DFT results

## Sr2InBiP [P21/m]
r2SCAN+rVV10 results
magnitude of C_Q(Bi): 424 MHz
highest NQR transition frequency for Bi: 70.6 MHz
V_zz(P): 5.87 ×10²¹ V/m²
asymmetry parameter η of the P EFG tensor: 0.32

## NbCuZn11 [C2/m]
r2SCAN results
magnitude of C_Q(Cu): 7.45 MHz
highest NQR transition frequency for Cu: 4.02 MHz

## Y2AlGe [Amm2]
r2SCAN results
magnitude of C_Q(Ge): 15.5 MHz
highest NQR transition frequency for Ge: 2.58 MHz

## NaCmTiO4 [P4/nmm]
r2SCAN results
magnitude of C_Q(Ti): 14.0 MHz
highest NQR transition frequency for Ti: 3.00 MHz

## Ba2Pd4ZnIn3 [P-4m2]
r2SCAN results
magnitude of C_Q(Zn): 12.5 MHz
highest NQR transition frequency for Zn: 3.75 MHz

## CaNiAs [P-6m2]
r2SCAN results
magnitude of C_Q(Ni): 7.30 MHz
highest NQR transition frequency for Ni: 3.65 MHz
V_zz(As): 1.50 ×10²¹ V/m²
asymmetry parameter η of the As EFG tensor: 0.00
magnitude of C_Q(As): 11.2 MHz
highest NQR transition frequency for As: 5.62 MHz

## GdGa2 [P6/mmm]
r2SCAN results
magnitude of C_Q(Ga): 2.46 MHz
highest NQR transition frequency for Ga: 1.24 MHz

## Na2LiMnAs2 [Ibam]
r2SCAN results
magnitude of C_Q(Li): 0.049 MHz
highest NQR transition frequency for Li: 0.026 MHz
V_zz(Mn): -1.23 ×10²¹ V/m²
asymmetry parameter η of the Mn EFG tensor: 0.30
magnitude of C_Q(Mn): 9.84 MHz
highest NQR transition frequency for Mn: 2.90 MHz